compound  system  functional  remark  result
vitreous GeS<sub>2</sub>  reaction S-S + CH3OH → S-OCH3 + H-S of one molecule with one S-S bond, at one 2.06 Å bond picked as typical, with the attacked S bonded to 1 S and 1 Ge, and the leaving S to 2 S at an angle of 107° to the bond  transition-state theory on r2SCAN+rVV10  not checked against measurements; a learned potential made the glass; no tunnelling or back reaction  log10 prefactor (s⁻¹, incl. ZPE term, 900 °C) 12.2
amorphous Al3O3N  reaction Al-N + H2 → Al-H + H-N of one molecule with one Al-N bond, at one 1.93 Å bond picked for a low product, with the attacked Al bonded to 2 O and 2 N, and the leaving N to 4 Al at angles of 100°, 107° and 107° to the bond  transition-state theory on r2SCAN+rVV10  not checked against measurements; a learned potential made the glass; other bonds change too; no tunnelling or back reaction  log10 prefactor (s⁻¹, incl. ZPE term, 25 °C) 14.0; log10 prefactor (s⁻¹, incl. ZPE term, 400 °C) 13.5; log10 prefactor (s⁻¹, incl. ZPE term, 900 °C) 13.3
vitreous As<sub>2</sub>Se<sub>3</sub>  reaction As-Se + H2 → As-H + H-Se of one molecule with one As-Se bond, scission of a representative 2.45 Å bond, with 3 Se around the attacked arsenic and 2 As subtending 85° at the leaving selenium  transition-state theory on r2SCAN+rVV10  not checked against measurements; a learned potential made the glass; no tunnelling or back reaction  log10 prefactor (s⁻¹, incl. ZPE term, 25 °C) 13.5; log10 of the rate constant in s⁻¹ from the pre-reaction complex at 400 °C 5.2; log10 of the number of reactions per bond per second at 400 °C when equilibrated with the gas at 1 bar -5.0; log10 prefactor (s⁻¹, incl. ZPE term, 400 °C) 12.9; log10 of the rate constant in s⁻¹ from the pre-reaction complex at 900 °C 8.2; log10 of the number of reactions per bond per second at 900 °C when equilibrated with the gas at 1 bar 0.0
organosilicate glass (SiCOH) with CH3/Si = 1 (Si<sub>22</sub>C<sub>22</sub>O<sub>33</sub>H<sub>66</sub> model)  reaction Si-O + H2S → Si-SH + H-O of one molecule with one Si-O bond, for a single site chosen for its low-energy product, bond length 1.65 Å, the Si under attack bound to 3 O and 1 C and the departing O to 2 Si at 128° to that bond  transition-state theory on r2SCAN+rVV10  not checked against measurements; the glass is a bond-switching model; rough, as the saddle's unstable mode wasn't resolved; no tunnelling or back reaction  log10 prefactor (s⁻¹, incl. ZPE term, 900 °C) 11.7
low-density non-crystalline SiO<sub>2</sub>  reaction Si-O + H2 → Si-H + H-O of one molecule with one Si-O bond, for one 1.63 Å Si–O bond chosen for its low-energy transition state, attacked Si coordinated by 4 O, leaving O by 2 Si, Si–O–Si angle 125°  transition-state theory on r2SCAN+rVV10  not checked against measurements; the glass is a bond-switching model; no tunnelling or back reaction  log10 prefactor (s⁻¹, incl. ZPE term, 25 °C) 9.2; log10 of the rate constant in s⁻¹ from the pre-reaction complex at 400 °C -6.4; log10 of the number of reactions per bond per second at 400 °C when equilibrated with the gas at 1 bar -8.8; log10 prefactor (s⁻¹, incl. ZPE term, 400 °C) 9.2; log10 of the rate constant in s⁻¹ from the pre-reaction complex at 900 °C 0.1; log10 of the number of reactions per bond per second at 900 °C when equilibrated with the gas at 1 bar -2.2
a-SiOₓ (x = 1.75, Si<sub>40</sub>O<sub>70</sub> model)  reaction Si-Si + HBr → Si-Br + H-Si of one molecule with one Si-Si bond, one typical site, d(Si–Si) = 2.32 Å, attacked Si bound to 3 O + 1 Si, leaving Si to 2 O + 2 Si, ∠(attacked–leaving–neighbor) = 106°, 106°, 117°  transition-state theory on r2SCAN+rVV10  not checked against measurements; the glass is a bond-switching model; other bonds change too; no tunnelling or back reaction  log10 prefactor (s⁻¹, incl. ZPE term, 25 °C) 13.1; log10 of the rate constant in s⁻¹ from the pre-reaction complex at 400 °C 5.0; log10 of the number of reactions per bond per second at 400 °C when equilibrated with the gas at 1 bar -16.3; log10 prefactor (s⁻¹, incl. ZPE term, 400 °C) 12.8; log10 of the rate constant in s⁻¹ from the pre-reaction complex at 900 °C 8.2; log10 of the number of reactions per bond per second at 900 °C when equilibrated with the gas at 1 bar -7.1
amorphous TeO2  reaction Te-O + H2O → Te-OH + H-O of one molecule with one Te-O bond, at one 2.11 Å bond picked for a low transition state, with the attacked Te bonded to 4 O, and the leaving O to 2 Te at an angle of 125° to the bond  transition-state theory on r2SCAN+rVV10  not checked against measurements; a learned potential made the glass; other bonds change too; no tunnelling or back reaction  log10 prefactor (s⁻¹, incl. ZPE term, 900 °C) 13.4
FSG (SiOF) with 7 at.% F (modeled as Si<sub>36</sub>F<sub>8</sub>O<sub>68</sub>)  reaction Si-O + H2S → Si-SH + H-O of one molecule with one Si-O bond, scission of a representative 1.62 Å bond, with 4 O around the attacked silicon and 2 Si subtending 142° at the leaving oxygen  transition-state theory on r2SCAN+rVV10  not checked against measurements; the glass is a bond-switching model; no tunnelling or back reaction  log10 prefactor (s⁻¹, incl. ZPE term, 900 °C) 11.2